B diffusion along the Σ5 (310)[001] symmetric tilt grain boundary in fcc Ir / r²SCAN (remark: this method missed its lab check) / E_seg relative to the most stable bulk Ir site (negative = bound) -1.77 eV
Al2SiO5 (amorphous), reaction Al-O + HCl → Al-Cl + H-O of one molecule with one Al-O bond, one representative bond, d(Al–O) = 1.91 Å, forming ∠Al–O–Al = 95° and 164°, attacked Al bound to 6 O, leaving O to 3 Al / PBE0-D3(BJ) on r2SCAN+rVV10 geometries (remark: a learned potential made the glass) / calculated Γ-point band gap of the cell before the molecule is introduced 6.51 eV